Simulation summary

According to DFT-PBEsol, InGaAl2AsP2Sb in Pm (+1.5% shear strain between [001] and [010]) has a mean NN distance of 2.441 Å, a minimum distance from Ga to its nearest neighbors of 2.374 Å and a longest Ga–X distance (X = first-shell neighbor) of 2.582 Å.

According to DFT-PBEsol, Cu₂In₂S₃Se in C2 (-1.5% biaxial strain in the (001) plane, other dimensions held) has a mean NN distance of 2.322 Å, a minimum distance from Cu to its nearest neighbors of 2.246 Å and a longest Cu–X distance (X = first-shell neighbor) of 2.404 Å.

According to DFT-PBE, Fe₂Ni in Fd-3m (remark: doubtful) has a mean NN distance of 2.449 Å.

At the DFT-PBE level, CdZnS2 in R3m (on the lattice of CdZnSe2) shows a mean NN distance of 2.517 Å and a ⟨dNN⟩ (S site, 4-fold coordination) of 2.582 Å.

According to DFT-PBE, ordered Sn₀.₅Ge₀.₅O₂ in Cmmm (+1.6% uniaxial strain along [100], other dimensions held) has a mean NN distance of 1.970 Å, a minimum distance from Sn to its nearest neighbors of 2.066 Å and a longest Sn–X distance (X = first-shell neighbor) of 2.111 Å.

At the DFT (r2SCAN) level, ordered Si₂.₅Ge₀.₅C₂ in Imm2 (-2.25% biaxial strain in the (001) plane, other dimensions held) shows a mean NN distance of 1.916 Å, a minimum distance from Ge to its nearest neighbors of 2.257 Å and a longest Ge–X distance (X = first-shell neighbor) of 2.258 Å.

At the DFT-PBEsol level, tetragonal lead titanium oxide in P4mm (+2.4% biaxial strain in the (001) plane, other dimensions held) shows a mean NN distance of 2.010 Å, a minimum distance from Pb to its nearest neighbors of 2.506 Å and a longest Pb–X distance (X = first-shell neighbor) of 2.861 Å.

At the DFT (r2SCAN) level, TaW in Cmme (+1% biaxial strain in the (100) plane, other dimensions held) shows a mean NN distance of 2.755 Å, a minimum distance from Ta to its nearest neighbors of 2.800 Å and a longest Ta–X distance (X = first-shell neighbor) of 3.351 Å.